Calculated properties

Compound	Symmetry	System	Theory	Remark	Result
Sc5Ge3	P63/mcm	Ta substituting for Ge, 1 in 12	DFT-PBEsol	-	substitution energy 3.93 eV
L12 titanium trialuminide	-	W_Ti center, 25% W doping	DFT-HSE06	-	mean density of states in a window of roughly ±0.4 eV centred on EF 0.486 states/eV per atom
tetragonal Se1 Te3 Zn4	No. 107	-	DFT-HSE06	doubtful: it includes the strain energy of another functional's geometry	energy of mixing ΔE_mix (reference states: ZnTe and ZnSe, both in space group P4/nmm) 3.885 meV/atom
tetragonal Al2 Sc1 Si1	No. 119	-	DFT-PBEsol	-	mean density of states in a window of roughly ±0.4 eV centred on EF 0.363 states/eV per atom
cubic Hf1 Mg1 Ni4	No. 216	Va_Ni^0 center, supercell of 24 atoms	DFT-HSE06	-	mean density of states in a window of roughly ±0.4 eV centred on EF 0.454 states/eV per atom
LiC6	P6/mmm	(10-10) surface, 11.2 Å film	DFT-r2SCAN	-	mean distance to the closest neighbouring atom 1.510 angstrom; film thickness (nucleus to nucleus) 9.820 angstrom; minimum distance between any two atoms 1.289 angstrom
monoclinic Al2 K1 Nb1 O6	No. 15	Va_Nb^0 center, supercell of 40 atoms	MS1	-	net spin magnetic moment per cell 5 Bohr magnetons; max. atomic spin moment ms 0.855 Bohr magnetons
trigonal Cu3 In2	No. 164	(0001) surface, slab thickness = 21.5 Å	vdW-DF3-opt1	-	E_vac − EF 4.26 eV
HfTiCu2Ge4	P4mm	neutral Cu-on-Ti antisite, 32-atom cell	r2SCAN+SOC	-	mean density of states in a window of roughly ±0.4 eV centred on EF 0.361 states/eV per atom
tetragonal Fe4 Ni1 Pt3	No. 123	-	HSEsol	-	total magnetic moment per atom 1.85 μ_B/atom
MoCoNi2	Cmcm	-	MACE-MPA-0 (machine-learned potential)	-	cell volume per atom 11.8 Å³ per atom
La2NSeF	C2/m	-	DFT-PBEsol	-	cell volume per atom 21.4 Å³ per atom
orthorhombic Co1 Mg1 Zr1	No. 63	-	MACE-MPA-0 (machine-learned potential)	doubtful: it relaxed to a cell whose proportions differ from the given one's by over 8%	cell volume per atom 18.8 Å³ per atom
tetragonal Ga2 La1 Ni1 Rh1	No. 129	-	HISS	-	mean density of states in a window of roughly ±0.2 eV centred on EF 0.381 states/eV per atom
monoclinic C5 Mo2 Ti3	No. 12	-	PET-OMAD-S (machine-learned potential)	-	Hill-averaged shear modulus GH 145.9 GPa; Young's modulus E in the Hill approximation 370.8 GPa; maximum phonon frequency at Γ (simulation cell) 634.0 1/cm; Poisson's ratio (Hill) 0.271; polycrystalline longitudinal sound velocity 8.384 km/s; isotropic aggregate VS 4.701 km/s
tetragonal As1 In2 Sb1	No. 129	(100) surface, slab thickness = 8.5 Å	TASK	doubtful	mean density of states in a window of roughly ±0.2 eV centred on EF 0.320 states/eV per atom
cubic Ca3 Ge4 Ru4	No. 217	Va_Ru^0 center, 44-atom simulation cell, with respect to the elemental phases	N12	doubtful: it includes the strain energy of another functional's geometry	defect formation enthalpy ΔHf 1.22 eV
rhombohedral Ag1 Ba2 Sr1	No. 160	-	DFT-PBEsol	-	Debye temperature derived from elastic moduli 89.39 K
trigonal C6 Hf1 Nb7 Si2	No. 156	-	DFT-PBEsol	-	formation energy -0.67 eV per atom
hexagonal Ba1 P1 Pd1	No. 187	-	DFT (LDA)	-	mean density of states in a window of roughly ±0.2 eV centred on EF 0.607 states/eV per atom; avg. Fermi velocity vF 4.528 10⁵ m/s
tetragonal Mo2 Ta1 Ti1 W2	No. 139	-	EAM (force field)	-	cell volume per atom 16.4 Å³ per atom
trigonal Au3 In3 Pd2	No. 157	Ag_Au center, site fraction 1/9	rev-vdW-DF2	-	mean density of states in a window of roughly ±0.4 eV centred on EF 0.248 states/eV per atom
tetragonal As4 Si1 Sn1 Zn2	No. 121	Va_Si^0 center, supercell of 32 atoms	DFT-HSE06	-	theoretical maximum gap around the Fermi energy 0.355 eV; theoretical energy separation between the highest filled and lowest empty states 0.000 eV
Y2CoNi3Si2Ge2	I212121	-	PET-OMat-S (machine-learned potential)	-	bulk modulus B 129 GPa